Calculated properties

| crystal | symmetry | system | functional | remark | result |
|---|---|---|---|---|---|
| K2PtCl4 | P4/mmm | at 300 K | r²SCAN+rVV10 | - | phonon thermal conductivity along the a axis 1.0 W/(m K); b-axis lattice thermal conductivity 1.0 W/(m K); κ$_L$,c 0.83 W/(m K) |
| ZrSe2 | P21/m | at 300 K | r2SCAN | - | κ$_{ph}$ 5.4 W/(m K); lattice thermal conductivity without isotope scattering 5.5 W/(m K); phonon thermal conductivity κ$_{ph}$ in grains of size 100 nm 3.5 W/(m K); phononic thermal diffusivity 3.2 mm²/s; volumetric heat capacity at constant volume 1.67 MJ/(m³ K); anharmonic phonon line width in % of frequency (heat-capacity-weighted average) 1.2 |
| HoWB$_4$ | Pbam | absolute temperature 600 K | r2SCAN | - | κ$_{ph}$ 15 W/(m K); lattice thermal conductivity without isotope scattering 16 W/(m K); phonon thermal conductivity κ$_{ph}$ in grains of size 100 nm 8.0 W/(m K); phononic thermal diffusivity 4.3 mm²/s; volumetric heat capacity at constant volume 3.49 MJ/(m³ K); anharmonic phonon line width in % of frequency (heat-capacity-weighted average) 0.94 |
| La$_3$LuBeS$_7$ | P6$_3$ | absolute temperature 300 K | r2SCAN | - | phonon thermal conductivity along the a axis 1.5 W/(m K); b-axis lattice thermal conductivity 1.5 W/(m K); κ$_L$,c 2.6 W/(m K) |
| WOBr4 | I4 | at 300 K | r²SCAN+rVV10 | - | κ$_{ph}$ 2.6 W/(m K); lattice thermal conductivity without isotope scattering 2.6 W/(m K); phonon thermal conductivity κ$_{ph}$ in grains of size 100 nm 2.1 W/(m K); phononic thermal diffusivity 1.8 mm²/s; volumetric heat capacity at constant volume 1.44 MJ/(m³ K); anharmonic phonon line width in % of frequency (heat-capacity-weighted average) 2.1 |
| Sr2TmSbO6 | P21/c | at 300 K | r2SCAN | - | κ$_{ph}$ 3.7 W/(m K); lattice thermal conductivity without isotope scattering 3.7 W/(m K); phonon thermal conductivity κ$_{ph}$ in grains of size 100 nm 2.6 W/(m K); phononic thermal diffusivity 1.5 mm²/s; volumetric heat capacity at constant volume 2.43 MJ/(m³ K); anharmonic phonon line width in % of frequency (heat-capacity-weighted average) 2.5 |
| Ni$_3$C | R$\bar{3}$c | absolute temperature 600 K | r2SCAN | metallic, and in good metals electrons carry most of the heat; by r2SCAN, their part is 26 W/(m K) at 300 K; the lattice part leaves out scattering by electrons, so may be too high | κ$_{ph}$ 3.2 W/(m K); lattice thermal conductivity without isotope scattering 3.2 W/(m K); phonon thermal conductivity κ$_{ph}$ in grains of size 100 nm 2.9 W/(m K); phononic thermal diffusivity 0.79 mm²/s; volumetric heat capacity at constant volume 4.07 MJ/(m³ K); anharmonic phonon line width in % of frequency (heat-capacity-weighted average) 3.0 |
| AuSc$_3$O$_6$ | P$\bar{1}$ | absolute temperature 600 K | r2SCAN | - | phonon thermal conductivity along the a axis 4.6 W/(m K); b-axis lattice thermal conductivity 4.2 W/(m K); κ$_L$,c 3.1 W/(m K) |
| Mg$_2$Sn$_3$O$_8$ | C2/m | absolute temperature 300 K | r2SCAN | - | κ$_{ph}$ 13 W/(m K); lattice thermal conductivity without isotope scattering 13 W/(m K); phonon thermal conductivity κ$_{ph}$ in grains of size 100 nm 6.7 W/(m K); phononic thermal diffusivity 5.1 mm²/s; volumetric heat capacity at constant volume 2.50 MJ/(m³ K); anharmonic phonon line width in % of frequency (heat-capacity-weighted average) 1.6 |
| Na$_2$LiIrO$_4$ | P2/m | absolute temperature 600 K | r2SCAN | - | κ$_{ph}$ 3.4 W/(m K); lattice thermal conductivity without isotope scattering 3.4 W/(m K); phonon thermal conductivity κ$_{ph}$ in grains of size 100 nm 3.0 W/(m K); phononic thermal diffusivity 0.92 mm²/s; volumetric heat capacity at constant volume 3.66 MJ/(m³ K); anharmonic phonon line width in % of frequency (heat-capacity-weighted average) 7.4 |
| GaSb$_3$(PO$_4$)$_6$ | R3 | absolute temperature 600 K | r2SCAN | - | κ$_{ph}$ 1.4 W/(m K); lattice thermal conductivity without isotope scattering 1.4 W/(m K); phonon thermal conductivity κ$_{ph}$ in grains of size 100 nm 1.3 W/(m K); phononic thermal diffusivity 0.51 mm²/s; volumetric heat capacity at constant volume 2.73 MJ/(m³ K); anharmonic phonon line width in % of frequency (heat-capacity-weighted average) 5.5 |
| Mg2RhIrO8 | Cmmm | at 300 K | r2SCAN | - | phonon thermal conductivity along the a axis 17 W/(m K); b-axis lattice thermal conductivity 12 W/(m K); κ$_L$,c 45 W/(m K) |
| ordered W$_{0.5}$Mo$_{0.5}$Te$_2$ | P$\bar{6}$m2 | absolute temperature 300 K | r²SCAN+rVV10 | - | phonon thermal conductivity along the a axis 25 W/(m K); b-axis lattice thermal conductivity 25 W/(m K); κ$_L$,c 1.7 W/(m K) |
| MgAs$_2$ | I4$_1$22 | absolute temperature 300 K | r2SCAN | - | κ$_{ph}$ 7.2 W/(m K); lattice thermal conductivity without isotope scattering 7.3 W/(m K); phonon thermal conductivity κ$_{ph}$ in grains of size 100 nm 4.1 W/(m K); phononic thermal diffusivity 4.5 mm²/s; volumetric heat capacity at constant volume 1.59 MJ/(m³ K); anharmonic phonon line width in % of frequency (heat-capacity-weighted average) 0.82 |
| ReBr$_3$ | R$\bar{3}$m | absolute temperature 300 K | r²SCAN+rVV10 | - | κ$_{ph}$ 0.61 W/(m K); lattice thermal conductivity without isotope scattering 0.61 W/(m K); phonon thermal conductivity κ$_{ph}$ in grains of size 100 nm 0.47 W/(m K); phononic thermal diffusivity 0.46 mm²/s; volumetric heat capacity at constant volume 1.32 MJ/(m³ K); anharmonic phonon line width in % of frequency (heat-capacity-weighted average) 1.4 |
| CaHf(BO$_3$)$_2$ | R$\bar{3}$ | absolute temperature 600 K | r2SCAN | - | phonon thermal conductivity along the a axis 4.0 W/(m K); b-axis lattice thermal conductivity 4.0 W/(m K); κ$_L$,c 2.4 W/(m K) |
| Sr$_2$BiInO$_6$ | P2$_1$/c | absolute temperature 300 K | r2SCAN | - | phonon thermal conductivity along the a axis 3.4 W/(m K); b-axis lattice thermal conductivity 3.3 W/(m K); κ$_L$,c 3.6 W/(m K) |
| CrSnIrO$_6$ | P4$_2$nm | absolute temperature 600 K | r²SCAN+U | - | phonon thermal conductivity along the a axis 13 W/(m K); b-axis lattice thermal conductivity 13 W/(m K); κ$_L$,c 16 W/(m K) |
| spinel CuInSnS$_4$ | Imma | absolute temperature 600 K | r2SCAN | - | phonon thermal conductivity along the a axis 2.1 W/(m K); b-axis lattice thermal conductivity 1.6 W/(m K); κ$_L$,c 1.9 W/(m K) |
| In$_2$SnTeO$_8$ | Cmmm | absolute temperature 600 K | r2SCAN | - | κ$_{ph}$ 9.9 W/(m K); lattice thermal conductivity without isotope scattering 9.9 W/(m K); phonon thermal conductivity κ$_{ph}$ in grains of size 100 nm 6.9 W/(m K); phononic thermal diffusivity 3.2 mm²/s; volumetric heat capacity at constant volume 3.08 MJ/(m³ K); anharmonic phonon line width in % of frequency (heat-capacity-weighted average) 2.5 |
| PtSiS | Pca2$_1$ | absolute temperature 600 K | r2SCAN | - | κ$_{ph}$ 16 W/(m K); lattice thermal conductivity without isotope scattering 16 W/(m K); phonon thermal conductivity κ$_{ph}$ in grains of size 100 nm 8.3 W/(m K); phononic thermal diffusivity 6.4 mm²/s; volumetric heat capacity at constant volume 2.43 MJ/(m³ K); anharmonic phonon line width in % of frequency (heat-capacity-weighted average) 0.55 |
| MgCoF$_6$ | R$\bar{3}$ | absolute temperature 600 K | r²SCAN+U | - | κ$_{ph}$ 4.1 W/(m K); lattice thermal conductivity without isotope scattering 4.1 W/(m K); phonon thermal conductivity κ$_{ph}$ in grains of size 100 nm 3.5 W/(m K); phononic thermal diffusivity 1.2 mm²/s; volumetric heat capacity at constant volume 3.46 MJ/(m³ K); anharmonic phonon line width in % of frequency (heat-capacity-weighted average) 5.0 |
| BaCo3O6 | C2/m | at 600 K | r²SCAN+U | - | κ$_{ph}$ 13 W/(m K); lattice thermal conductivity without isotope scattering 13 W/(m K); phonon thermal conductivity κ$_{ph}$ in grains of size 100 nm 11 W/(m K); phononic thermal diffusivity 4.3 mm²/s; volumetric heat capacity at constant volume 2.96 MJ/(m³ K); anharmonic phonon line width in % of frequency (heat-capacity-weighted average) 1.4 |
| Cd$_2$P$_3$I | C2/c | absolute temperature 600 K | r2SCAN | - | phonon thermal conductivity along the a axis 1.1 W/(m K); b-axis lattice thermal conductivity 0.98 W/(m K); κ$_L$,c 1.3 W/(m K) |